At the r2SCAN meta-GGA level, ZnCN2 in #43 shows an E_form of -0.11 eV atom⁻¹.
According to r2SCAN meta-GGA, Li3Ag2F12 in Cmm2 has a D_calc of 3.88 g/cm³, an E_coh of 2.95 eV atom⁻¹ and a Fermi-level density of states of 0.304 per eV per atom.
At the DFT (PBE) level, CaO·H2O in Pnma shows an E_form of -1.74 eV atom⁻¹. In experiments on Ca(OH)2 (portlandite, P-3m1), the formation enthalpy is -986.09 kJ/mol, or -2.044 eV/atom (298 K).
According to r²SCAN+rVV10, CaBiBrCl in #166 has a V/N of 32.8 A^3/atom.
At the r²SCAN+rVV10 level, LaSb2 in Cmce shows a V/N of 30.7 A^3/atom.
According to r2SCAN meta-GGA, KLiPt in P63/mmc has a V/N of 24.7 A^3/atom.
At the DFT (PBE) level, SrHgHf2O6 in #155 shows a D_calc of 8.97 g/cm³, an energy relative to the most stable decomposition products of 59 meV atom⁻¹ and an E_coh of 6.04 eV atom⁻¹.
At the r²SCAN+D4 level, As3PO2S4 in P21/m shows a V/N of 22.7 A^3/atom.
According to DFT (PBE), ScTi2Fe2Al3 in P4mm has an E_form of -0.41 eV atom⁻¹.
According to PBE with spin-orbit coupling, by independent particles and with the shift to HSE06's gap, where absorption reaches 1 per μm, ZrRhBi in #216 (gap: HSE06, wavelength: 589, thickness: 500) (remark: by direct transitions alone, 0.51 eV above the indirect gap) has a threshold energy hν for an absorption coefficient of 1 per μm including the spin-orbit interaction of 1.79 eV.
According to r2SCAN meta-GGA, Ca3EuN2I2 in #6 has a maximum atomic magnetic moment μ_max of 6.67 μ_B, a volume magnetization μ_0M of 0.44 T and a magnetic energy difference ΔE = E_other − E_FM (lowest-energy other order) of 1 meV per magnetic atom.
According to DD-r²SCANH with spin-orbit coupling, CsAu(SeO4)2 in #12 has a minimum direct energy gap less the fundamental gap with the dielectric-dependent hybrid DD-r²SCANH of 0.00 eV.
At the r²SCAN+U level, CoMnTeO6 in #113 shows a V/N of 10.5 A^3/atom.
At the r2SCAN meta-GGA level, LaMn2GeN in #63 shows a V/N of 16.7 A^3/atom.
At the r2SCAN meta-GGA level, Gd3Pd2Au7 in P4/mmm shows an E_form of -0.59 eV atom⁻¹.
At the r²SCAN+U level, Li2MnSnO4 in #13 shows a computed bandgap energy of 2.04 eV.
According to r2SCAN meta-GGA, HgZn(SeCN)4 in I-4 has a magnetization M of 0.00 μB/atom.
According to HSE06 hybrid DFT, PdSeS in #2 has a computed bandgap energy of 1.08 eV. In experiments on PdSeS (PdS2 type), the band gap is 0.65 eV.
According to r²SCAN+U, MoF3 in R-3 has an E_form of -2.68 eV atom⁻¹.
According to r²SCAN+rVV10, Rb2PdI3Cl in Amm2 has an E_form of -1.22 eV atom⁻¹.
At the r2SCAN meta-GGA level, In2PS in #38 shows an E_form of -0.51 eV atom⁻¹.
According to DFT (PBE), Na4EuSi2Te6 in #12 has a V/N of 32.0 A^3/atom.
At the DFT (PBE) level, LaPd3S4 in #223 shows a D_calc of 6.22 g/cm³, an energy relative to the most stable decomposition products of -49 meV atom⁻¹, an E_coh of 4.43 eV atom⁻¹ and a Fermi-level density of states of 0.47 per eV per atom.
At the r2SCAN meta-GGA level, SrGdAu2Ge2 in #164 shows a magnetization M of 0.00 μB/atom.
At the r²SCAN linear response level, CsMnFeP2 in #67 (transition: Néel) shows a paramagnetic Curie temperature θ_p from linear-response theory of -3025 K, a linear-response magnon bandwidth W of 345 meV and a spin-wave velocity v_sw from linear-response theory of 48.3 km/s.
At the r2SCAN meta-GGA level, CoAuGa3 in #129 shows a magnetization M of 0.16 μB/atom.
According to r2SCAN meta-GGA, tetragonal Mn2B has a maximum atomic magnetic moment μ_max of 2.61 μ_B, a volume magnetization μ_0M of 0.03 T, a spin polarization ratio at the Fermi energy (absolute value) of 39 % and a magnetic energy difference ΔE = E_other − E_FM (lowest-energy other order) of -277 meV per magnetic atom.
At the AMSET in r²SCAN level, LiSbO3 in #148 (temperature: 300, carriers: electrons, doping: 19) shows a μ_e (AMSET, 300 K) of 98 cm² V⁻¹ s⁻¹, an n-type Seebeck coefficient S (10¹⁹ cm⁻³, 300 K, AMSET) of -165 μV/K and an AMSET-calculated power factor (PF) at 300 K, maximised over electron concentration of 3.4 μW/(cm K²).
At the r2SCAN meta-GGA level, Mg(BF4)I in C2/c shows a V/N of 17.0 A^3/atom.
At the LDA against the same mixture level, Nb3Ni2Si in #227 (compare: mixture) shows a LDA decomposition energy (compound minus competing-phase mixture) of 48 meV atom⁻¹.
At the r²SCAN+U fit to orders, Monte Carlo level, MnCO3 in #62 (transition: Néel) shows a T_N from exchange constants fitted to spin-configuration energies of 29 K. Experimentally, MnCO3 (rhombohedral, R-3c) has a Néel temperature of 32.5 K (weak ferromagnetism below TN).
At the r²SCAN+U level, Mn5O8 in C2/m shows a D_calc of 4.86 g/cm³. When it is measured, the density is 4.85 g/cm³ (monoclinic, 293 K).